Arsenic at the antimony position in hexagonal Ir1 Sb2 Zr6 (P-62m, No. 189) (25% As) was studied in DFT-r2SCAN, where its lattice constant a equals 7.798 Å, its lattice constant c equals 3.662 Å, its mean distance from the doped site to its 9 nearest neighbours equals 2.923 Å and its change in volume per atom equals -2.038 %.
The (101) surface of Cu2SiSe4 (I-42m) (14.2 Å film) was studied in DFT-r2SCAN, where its density of states within about 0.2 eV of the Fermi level equals 0.729 states/eV per atom.
Within HSEsol, an orthorhombic Ag1 N1 O3(0 0 1) slab (P21212, No. 18) (10.2 Å film) is found to have an ionization energy of 7.79 eV.
Within DFT-r2SCAN, an orthorhombic Ag2 S3 Si1(1 0 0) slab (Cmc21, No. 36) (5.7 Å film) is found to have a computed band gap of 2.64 eV.
Ti substituting for Ag in AgAlS2 (P3m1) (1 in 9) was studied in DFT (LDA), where its net spin moment of the cell equals 2.926 μB and its largest spin moment on one atom equals 1.939 μB.
Within DFT-r2SCAN, monoclinic In2 Ir3 Zr2 (Cm, No. 8) is found to have a lattice constant a of 7.901 Å, a lattice constant b of 4.565 Å, a lattice constant c of 7.802 Å, a density of 12.39 g/cm³, a mean distance to the nearest neighbour of 2.745 Å and a mean distance from Zr to its 11 nearest neighbours of 2.975 Å.
Yttrium at the barium position in monoclinic As2 Ba1 O8 Zr1 (C2/m, No. 12) (1 in 4) was studied in DFT-r2SCAN (remark: doubtful: the moment doesn't fit the electron count, so bands are partly filled on this k-mesh), where its net spin moment of the cell equals 0.630 μB and its largest spin moment on one atom equals 0.060 μB.
Within DFT-r2SCAN, a neutral vacant tantalum site in cubic B1 Ru3 Ta1 (Pm-3m, No. 221) (35-atom cell) is found to have a density of states within about 0.4 eV of the Fermi level of 0.479 states/eV per atom.
Within DFT (LDA), a (11-20) film of Y4PdCu2Zn (about 7 Å thick ({110} on the underlying cubic axes), with Ag for the outermost Cu) is found to have a work function of 3.04 eV.
monoclinic Al2 As2 Ga1 In3 P4 (Cm, No. 8) was studied in PET-OMAD-S (machine-learned potential), where its longitudinal speed of sound in a polycrystal equals 5.062 km/s, its transverse speed of sound in a polycrystal equals 2.745 km/s and its elastic Debye temperature equals 318.0 K.
tetragonal WO3 (P4/nmm, No. 129) was studied in DFT-PBEsol, where its bulk modulus equals 187 GPa. In experiments on WO3 (P21/c), the bulk modulus is 27 GPa.
orthorhombic Ga2 Sc5 Si1 (Fmmm, No. 69) was studied in HISS, where its density of states within about 0.4 eV of the Fermi level equals 0.612 states/eV per atom.
A neutral vacant oxygen site (site 2 of 2) in tetragonal Ir1 La2 O2 P2 Ru1 (P-4m2, No. 115) (32-atom cell) was studied in DFT-r2SCAN, where its mean outward shift of the defect site's first shell of neighbours equals 0.152 Å and its largest shift of a host atom equals 0.160 Å.
Neutral antisite aluminum on the gallium sublattice in tetragonal Al7 Ga1 Sr2 (P-4m2, No. 115) (40-atom cell) was studied in DFT-r2SCAN, where its mean outward shift of the defect site's first shell of neighbours equals 0.022 Å and its largest shift of a host atom equals 0.037 Å.
Within DFT-PBEsol, the (10-10) surface of Mg3Ag2Ga4Al2 (P-3m1) (7.6 Å film) is found to have a density of states within about 0.2 eV of the Fermi level of 0.373 states/eV per atom.
Within DFT-r2SCAN, neutral antisite lanthanum on the gallium sublattice (next to 7 Ga, 1 La and 6 Zn) in monoclinic Ga7 La1 Zn5 (C2, No. 5) (26-atom cell, from the pure elements) is found to have a formation energy of -0.29 eV.